Simulation summary

r2SCAN meta-GGA run on Rh2CuSi (space group P4/mmm) finished: unscreened plasma energy of free electrons = 5.13 eV, least unscreened plasma energy over polarisations = 4.66 eV, lowest plasmon = 20.49 eV, sunlight absorbed by an opaque piece = 43 %, daylight through a 10 nm film = 25 %, width of hyperbolic range = 0.00 eV
r2SCAN meta-GGA run on YRuZn (space group Imma) finished: elastic constant (C44) = 58.6 GPa, elastic constant (C55) = 59.7 GPa, elastic constant (C66) = 33.9 GPa
r2SCAN meta-GGA run on LaMg2Sn (space group P4/mmm) finished: bulk modulus = 48 GPa
r2SCAN meta-GGA run on Hf2MnFe5B2 (space group P4/mbm) finished: mean Bader charge (Hf) = 1.57 e, mean Bader charge (Mn) = 0.20 e, mean Bader charge (Fe) = -0.29 e, mean Bader charge (B) = -0.95 e
r2SCAN+U+rVV10 run on Cs2KCr2Br7 (space group I4/mmm) finished: plasma frequency = 1.58 eV, rms Fermi velocity = 4.33 ×10⁵ m/s, resistivity times mean free path = 107 ×10⁻¹⁶ Ω m², lowest plasma frequency = 0.18 eV, highest plasma frequency = 1.93 eV, resistivity times mean free path along best axis = 72.0 ×10⁻¹⁶ Ω m²
r2SCAN meta-GGA run on NiRh2Pd (space group P4/mmm) finished: plasma frequency = 7.08 eV, rms Fermi velocity = 4.75 ×10⁵ m/s, resistivity times mean free path = 5.52 ×10⁻¹⁶ Ω m², lowest plasma frequency = 6.49 eV, highest plasma frequency = 7.36 eV, resistivity times mean free path along best axis = 5.07 ×10⁻¹⁶ Ω m²
r2SCAN meta-GGA run on SrTcO3 (space group Imma) finished: hole mass (along a) = 1.5 m_e, hole mass (along c) = 1.6 m_e, hole mass (along b) = 7.6 m_e
r2SCAN meta-GGA run on Zn2GaCr3Se8 (space group R-3m) finished: largest spin moment within a sphere = 2.90 μB